When Pb₂SrF₆ [P3̄m1, #164] is calculated with GLLB-SC (remark: doubtful), the average electron effective mass is 1.08 m0.

We ran MS2 on HfSnGe2O8 [I-4m2] and found that its average electron effective mass is 0.29 m0.

We ran GLLB-SC on a two-dimensional crystal of HfS₃ [P2₁/m, #11] (2-layer) and found that its average electron effective mass is 0.44 m0.

When ordered HfSn₀.₅Ge₀.₅Si₂O₈ [P4̄m2, #115] is calculated with DFT-PBE, the average electron effective mass is 0.46 m0.

We ran rSCAN on B1 CsF and found that its average electron effective mass is 0.41 m0.

We ran AM05 on Pb₃S₂Se [Imm2, #44] and found that its average electron effective mass is 0.15 m0.

We ran DFT-r2SCAN on GaAlBeO₄ [P2₁/m, #11] and found that its average electron effective mass is 0.43 m0.

When high-temperature tetragonal NbPO₅ is calculated with PW91, the average electron effective mass is 1.63 m0.

We ran DFT-PBE on Hf₃La₄O₁₂ [R3̄, #148] and found that its average electron effective mass is 1.47 m0.

When Cd2InGa3S8 [C2] is calculated with DFT-PBEsol, the average electron effective mass is 0.21 m0.

We ran PBE+D3 on a sheet of CdSnS2 [R3m] (1 layer) and found that its average electron effective mass is 0.30 m0.

We ran DFT-r2SCAN on AgCuAu₂Na₁₂O₈ [Amm2, #38] and found that its average electron effective mass is 1.27 m0.

When ordered K₁.₅Na₀.₅TeO₄ [P3̄m1, #164] is calculated with DFT-PBEsol, the average electron effective mass is 0.53 m0.

When ordered LuTa₀.₅Nb₀.₅O₄ [P2, #3] is calculated with mBJ (remark: doubtful), the average electron effective mass is 3.48 m0.

When a two-dimensional crystal of ordered As₂Se₀.₅S₂.₅ is calculated with DFT (LDA), the average electron effective mass is 0.75 m0.

We ran GLLB-SC on a two-dimensional crystal of ordered Hf₀.₅Zr₀.₅Se₂ [C2/m, #12] (layer count 1) (remark: doubtful) and found that its average electron effective mass is 0.34 m0.

We ran DFT-PBE on a two-dimensional crystal of WSTe [P3̄m1, #164] (2-layer) and found that its average electron effective mass is 0.59 m0.

We ran revPBE on LiTaO3 [C2/m] (remark: doubtful) and found that its average electron effective mass is 8.49 m0.

We ran PBEsol+D3(BJ) on GaAlInN₃ [Cm, #8] and found that its average electron effective mass is 0.17 m0.

When a two-dimensional crystal of CdI2-type HfS₂ (2-layer) is calculated with PBE+D3(BJ), the average electron effective mass is 0.43 m0.

When ZrCdY₂O₆ [P2₁/c, #14] is calculated with DFT-PBE, the average electron effective mass is 0.51 m0.

We ran DFT-PBE on TiZrBiNaO₆ [Cm, #8] (remark: doubtful) and found that its average electron effective mass is 2.45 m0.

We ran r2SCAN+D3(BJ) on Na8TiSn3O12 [C2] and found that its average electron effective mass is 0.71 m0.

We ran rev-vdW-DF2 on a two-dimensional crystal of ZnPS₃ [C2/m, #12] (layer count 1) and found that its average electron effective mass is 0.26 m0.